| compound | symmetry | case | theory | remark | result |
|---|---|---|---|---|---|
| Ba2InOsO6 | Fm-3m, no. 225 | - | DFT (r2SCAN) | - | rms vibrational amplitude of barium along a single axis at T = 298 K 0.076 Å; rms vibrational amplitude of indium along a single axis at T = 298 K 0.055 Å; rms vibrational amplitude of osmium along a single axis at T = 298 K 0.049 Å; rms vibrational amplitude of oxygen along a single axis at T = 298 K 0.094 Å |
| KLaO2 | R-3m, no. 166 | electron carriers | r2SCAN + spin-orbit coupling | - | Seebeck coefficient S at T = 300 K and doping concentration 1e+18 cm⁻³ -574 μV K⁻¹; Seebeck coefficient S at T = 300 K and doping concentration 1e+19 cm⁻³ -376 μV K⁻¹; Seebeck coefficient S at T = 300 K and doping concentration 1e+20 cm⁻³ -188 μV K⁻¹; Seebeck coefficient S at T = 300 K and doping concentration 1e+21 cm⁻³ -56 μV K⁻¹ |
| Sr3InRhO6 | R-3c, no. 167 | electron carriers | r2SCAN + spin-orbit coupling | - | Seebeck coefficient S at T = 600 K and doping concentration 1e+18 cm⁻³ -480 μV K⁻¹; Seebeck coefficient S at T = 600 K and doping concentration 1e+19 cm⁻³ -285 μV K⁻¹; Seebeck coefficient S at T = 600 K and doping concentration 1e+20 cm⁻³ -114 μV K⁻¹; Seebeck coefficient S at T = 600 K and doping concentration 1e+21 cm⁻³ -21 μV K⁻¹ |
| HfP2Se6 | R3, no. 146 | - | r2SCAN and r2SCAN+rVV10 | - | n (E ⊥ c) 2.863; refractive index for polarisation parallel to the c-axis 2.290 |
| NaCl-type erbium phosphide | - | - | r2SCAN + spin-orbit coupling | The undoped crystal's own electrons and holes change the coefficient by 10 μV/K or more up to 10²⁰ per cm³ at 300 K, up to 10²¹ at 600 K and up to 10²¹ at 900 K, and the second set's often at heavier doping and lower temperature too. Those values, of which some even have their sign reversed, hang on the overlap, and on giving electrons and holes the same relaxation time. r2SCAN can close a real gap. In the DFT code and without spin-orbit coupling, HSE06 gives these bands no gap | relaxation-time-normalized electrical conductivity of the undoped crystal at 300 K 81 ×10¹⁸ per Ω m s; relaxation-time-normalized electrical conductivity of the undoped crystal at 600 K 83 ×10¹⁸ per Ω m s; relaxation-time-normalized electrical conductivity of the undoped crystal at 900 K 86 ×10¹⁸ per Ω m s |
| Bi12TiO20 | I23, no. 197 | holes | HSE06 + spin-orbit coupling | - | Seebeck coefficient S at T = 300 K and doping concentration 1e+18 cm⁻³ 608 μV K⁻¹; Seebeck coefficient S at T = 300 K and doping concentration 1e+19 cm⁻³ 411 μV K⁻¹; Seebeck coefficient S at T = 300 K and doping concentration 1e+20 cm⁻³ 219 μV K⁻¹; Seebeck coefficient S at T = 300 K and doping concentration 1e+21 cm⁻³ 76 μV K⁻¹ |
| MgInAlTe4 | I-4, no. 82 | - | r2SCAN+rVV10 and r2SCAN | - | largest squared electromechanical coupling factor for thickness-shear vibration 0.9 %; maximum effective transverse piezoelectric stress constant of a clamped thin film 0.15 C/m²; maximum piezoelectric energy-harvesting figure of merit (FOM) 0.24 GPa |
| Cd2BeO3 | Cmc21, no. 36 | - | DFT (r2SCAN) | - | frequency of the strongest Raman-active phonon 543 cm-1; strongest Raman peak area as % of total spectral area 33; scattering efficiency of the strongest Raman line 260 ×10⁻⁹ per cm per sr; Raman efficiency (total) 780 ×10⁻⁹ per cm per sr; orientationally averaged clamped-ion permittivity 4.53 |
| Gd2Ti4O11 | C2/c, no. 15 | at 600 K | DFT (r2SCAN) | - | lattice thermal conductivity κL 2.0 W/(m K); isotope-pure lattice thermal conductivity (LTC) 2.0 W/(m K); κ_lat (grain size 100 nm) 1.8 W/(m K); lattice thermal diffusivity 0.62 mm²/s; volumetric heat capacity at constant volume 3.21 MJ/(m³ K); specific-heat-weighted anharmonic phonon linewidth in percent of frequency 6.6 |
| PrZn3 | Pnma, no. 62 | - | DFT (r2SCAN) | - | plasma frequency ωp 3.2 eV; rms electron speed at EF 0.35 ×10⁶ m/s; density of states at the Fermi level for both spins 0.65 per eV per atom; λ 0.82; electron-phonon coupling parameter for transport 0.85; energy below which phonons contribute 50% of the transport coupling constant λtr 9.6 meV |
| Zr2Si | I4/mcm | at 600 K | DFT (r2SCAN) | - | median phonon mean free path for heat conduction 91 nm; median phonon group velocity (heat-carrying modes) 3.5 km s⁻¹; thermal-conductivity-weighted median phonon lifetime 25 ps |
| MgAl6O10 | Cm, no. 8 | - | DFT (r2SCAN) | - | ωLO,max 925 cm-1 |